With HSEsol, we obtain for Sn3GeS4Se4 (space group Pm) a calculated band gap Eg of 1.13 eV.
Calculations on zinc-site aluminum (Al_Zn) (site 1 of 2) in Zn2Cd4MgTe7 (space group Imm2) (1 in 4) with DFT-PBEsol yield a substitutional energy of 0.98 eV.
With DFT-PBEsol, we obtain for cobalt-site indium (In_Co) in AlCoMn2 (space group F-43m) (1 in 8) (remark: doubtful) a substitutional energy of 2.64 eV.
With DFT (r2SCAN), we obtain for rock salt SrS (space group Fm-3m) an arithmetic mean of the Voigt and Reuss shear moduli of 35.13 GPa, an aggregate Young's modulus Y (VRH) of 86.15 GPa, a C11 of 119.2 GPa, a C12 of 19.02 GPa, a C44 of 27.62 GPa and a maximum phonon frequency at Γ (simulation cell) of 221.4 1/cm.
With DFT-PBEsol, we obtain for Al substituting for In in Mg2Pd9In (space group P4/mmm) (1 in 4) a density of states within about 0.4 eV of the Fermi energy of 0.835 states/eV per atom.
Calculations on a neutral Sc vacancy (site 2 of 2) in Sc2InN3 (space group C2/c) (36-atom cell) with hybrid DFT (HSE06) (remark: doubtful: a missing or small moment may come from starting with too little spin, or none) yield a calculated largest gap near EF of 2.651 eV.
With r2SCAN+SOC, we obtain for HfB (space group Cmcm) (remark: doubtful: it includes the strain energy of another functional's geometry) a ΔHf of -0.78 eV per atom. Experimentally, HfB (phase not stated) has a formation enthalpy of -47 kcal/mol, or -1.02 eV/atom (298 K).
With DFT (r2SCAN), we obtain for a (100)-oriented AgAuPdCa surface (space group I-4m2) (6.3 Å film) an average nearest-neighbor distance of 2.866 Å, a geometric slab thickness excluding atomic radii of 4.733 Å and a closest atom–atom distance of 2.743 Å.
With DFT (r2SCAN), we obtain for a neutral hydrogen interstitial defect (H_i) in Mo2W5Nb (space group C2/m) (24-atom cell, from the pure elements) a ΔEf of 0.50 eV.
With PET-OMAD-S (machine-learned potential), we obtain for GaAlIn4Zr6 (space group I4/mmm) a ΔHf of -0.44 eV per atom.
Calculations on sulfur-site antimony (Sb_S) (site 3 of 3) in AgCsTeS3 (space group P2_1/c) (1 in 12) with AM05 (remark: doubtful) yield a net μ_spin per cell of 0.314 Bohr magnetons and a maximum local spin moment of 0.074 Bohr magnetons.
Calculations on neutral interstitial indium (In_i) in Al5In3N6P2 (space group P3m1) (64-atom cell) with DFT (r2SCAN) yield a largest displacement magnitude among host-lattice atoms of 0.881 Å.
With DFT (r2SCAN), we obtain for a neutral palladium-on-nickel antisite defect (Pd_Ni) in Ni2PdSi2 (space group P4/mbm) (30-atom cell) a density of states within about 0.4 eV of the Fermi energy of 0.162 states/eV per atom.
With DFT-PBEsol, we obtain for lithium-site nickel (Ni_Li) in a sheet of LiH2N (25% Ni) an electron affinity (EA) of 3.69 eV.
With DFT (r2SCAN), we obtain for a (010)-oriented SnPdZr surface (space group Pnma) (6.8 Å film) a density of states within about 0.2 eV of the Fermi energy of 0.879 states/eV per atom.
With rev-vdW-DF2, we obtain for the (110) surface of InAlBi2 (space group I-42d) (9.3 Å film) an ionization potential of 4.43 eV.
Calculations on Sn2Cu2Sr (space group P-1) with SevenNet-0 (machine-learned potential) yield a cell volume per atom of 22.7 Å3/atom.
Calculations on Al2Ir6B (space group Fm-3m) with r2SCAN+rVV10 yield a cell volume per atom of 13.4 Å3/atom.
With r2SCAN+rVV10, we obtain for a (001)-oriented Cu2NiLa surface (space group P-1) (6.0 Å film) a density of states within about 0.2 eV of the Fermi energy of 0.811 states/eV per atom.
Calculations on MoGe5N8 (space group Pmna) (far pair) with hybrid DFT (HSE06) (remark: doubtful: it includes the strain energy of another functional's geometry) yield an energy change ΔE on forming the pair from isolated defects of -0.532 eV.
With hybrid DFT (HSE06), we obtain for a thin film exposing the (100) face of Al2AuPtLa (about 9 Å thick (on the ordered crystal's own axes), with Mg for the outermost Al) a calculated band gap Eg of 0.00 eV.
With r2SCAN+D3(BJ), we obtain for silicon-site iridium (Ir_Si) in zircon-type HfSiO4 (1 in 8) a net μ_spin per cell of 1 Bohr magnetons and a maximum local spin moment of 0.459 Bohr magnetons.
With DFT (r2SCAN), we obtain for the (100) surface of CoNiCu (space group P4/nmm) (6.2 Å film) a density of states within about 0.2 eV of the Fermi energy of 0.688 states/eV per atom, a spin polarization near EF of -57.93 % and a maximum local spin moment of 2.018 Bohr magnetons.
Calculations on a (11-20)-oriented Rh3Cr surface (space group P-6m2) (6.6 Å film) with DFT-PBEsol yield a surface formation energy of 3.05 J/m^2.